TiO2 (anatase, 16 f.u.) with Sb on 1 of the Ti sites and N on 1 of the O sites, lowest-energy configuration found, zero stress, space group Pm, axes of the ideal anatase cell with a ≤ b
functional: DFT-PBEsol
remark: the same calculation in PBEsol on the r2SCAN+rVV10 structure missed its lab check
optical permittivity along a: 6.61
optical permittivity along b: 6.77
optical permittivity along c: 6.27

anatase TiO2 with 1 W for Ti and 2 N for O in 16 formula units, lowest arrangement found, stress-free, space group Pm, the ideal anatase cell's axes a ≤ b
functional: DFT-PBEsol
remark: the same calculation in PBEsol on the r2SCAN+rVV10 structure missed its lab check
optical permittivity along a: 6.97
optical permittivity along b: 7.25
optical permittivity along c: 6.47

Bi/Na-substituted BaTiO3 in the perovskite structure (1 Ba-site Bi and 1 Ba-site Na per 8 f.u.), zero-stress geometry in P4mm, lowest-energy atomic arrangement found, axes chosen so that apc ≤ bpc ≤ cpc
functional: DFT (LDA)
remark: the same calculation in PBEsol on the r2SCAN+rVV10 structure missed its lab check; functionals give different space groups
optical permittivity along a: 6.43
optical permittivity along b: 6.43
optical permittivity along c: 5.82